Task: estimate the DFT-PBEsol result for the point defect P_Se in cubic Np3Se4 in I-43d (6.25% P).
Answer: lattice constant a 8.517 Å, mean distance from the doped site to its 9 nearest neighbours 2.991 Å and change in volume per atom -1.002 %

Task: estimate the DFT-PBEsol result for orthorhombic Mn2HfWO8 in Cmmm (remark: not the ground state).
Answer: lattice constant a 6.487 Å, lattice constant b 6.977 Å and lattice constant c 5.971 Å

Q: What does DFT-r2SCAN give for tetragonal TaVPt14 in P4/mmm?
A: The lattice constant a is 5.542 Å and the lattice constant c is 7.932 Å.

Task: estimate the r2SCAN+D3(BJ) result for the point defect P_O in cinnabar-type HgO (1 in 12).
Answer: lattice constant a 3.618 Å, lattice constant c 8.797 Å, mean distance from the doped site to its 2 nearest neighbours 2.339 Å and change in volume per atom 3.919 %

Q: What does DFT-r2SCAN give for the point defect P_Se in stannite Cu2ZnGeSe4 (1 in 16)?
A: The lattice constant a is 5.545 Å, the lattice constant c is 11.22 Å, the mean distance from the doped site to its 4 nearest neighbours is 2.265 Å and the change in volume per atom is -0.954 %.

Q: What does DFT-HSE06 give for monoclinic Y2ScAlO6 in P2_1/c?
A: The lattice constant a is 5.283 Å, the lattice constant b is 5.536 Å, the lattice constant c is 9.250 Å, the density is 5.149 g/cm³, the mean distance to the nearest neighbour is 1.999 Å and the β of the conventional cell is 124.5 °.

Task: estimate the DFT-r2SCAN result for Au4Cu4In in I4/m.
Answer: lattice constant a 8.030 Å, lattice constant c 4.347 Å, density 13.71 g/cm³, mean distance to the nearest neighbour 2.526 Å and shortest distance between two atoms 2.359 Å

Q: What does r2SCAN+rVV10 give for the point defect Pb_Nb in 1T-NbSe2 (25% Pb)?
A: The lattice constant a is 3.750 Å, the lattice constant c is 6.036 Å, the mean distance from the doped site to its 6 nearest neighbours is 2.828 Å and the change in volume per atom is 10.89 %.

Q: What does DFT-r2SCAN give for Rh3Ni in Pmmm?
A: The lattice constant a is 2.668 Å, the lattice constant b is 3.694 Å and the lattice constant c is 5.272 Å.

Q: What does DFT-r2SCAN give for orthorhombic Nb4Mo3Rh in Pmmm?
A: The lattice constant a is 3.219 Å, the lattice constant b is 4.548 Å and the lattice constant c is 9.011 Å.

Q: What does DFT-r2SCAN give for the point defect Ag_Ir in tetragonal Ca3Ir4Si4 in I-42m (1 in 12)?
A: The lattice constant a is 7.449 Å, the lattice constant c is 7.452 Å, the mean distance from the doped site to its 4 nearest neighbours is 2.571 Å and the change in volume per atom is 1.137 %.

Task: estimate the DFT-r2SCAN result for ScAuAg in I4mm.
Answer: lattice constant a 3.538 Å, lattice constant c 8.815 Å, density 10.53 g/cm³, mean distance to the nearest neighbour 2.871 Å and shortest distance between two atoms 2.860 Å

In the lab, CaFCl (P4/nmm) shows a = 3.9 Å (PbFCl type).
Task: estimate the DFT-HSE06 result for rorisite (CaFCl) in P4/nmm.
Answer: lattice constant a 3.883 Å and lattice constant c 6.921 Å

Q: What does DFT-r2SCAN give for Si substituting for As (site 3 of 6) in In2Al5As6Sb in R3m (4.17% Si)?
A: The lattice constant a is 4.124 Å, the lattice constant c is 71.75 Å, the mean distance from the doped site to its 4 nearest neighbours is 2.491 Å and the change in volume per atom is -0.277 %.

Task: estimate the DFT-r2SCAN result for Cd substituting for Ti (7-fold site) in Ti3B4 in C2/m (1 in 15).
Answer: lattice constant a 4.465 Å, lattice constant b 13.79 Å, lattice constant c 3.040 Å, mean distance from the doped site to its 7 nearest neighbours 2.475 Å and change in volume per atom 1.123 %

Task: estimate the DFT-r2SCAN result for Li substituting for Mg in RbNaMg2Bi2 in P4mm (1 in 8).
Answer: lattice constant a 4.779 Å, lattice constant c 8.866 Å, mean distance from the doped site to its 4 nearest neighbours 2.980 Å and change in volume per atom -0.317 %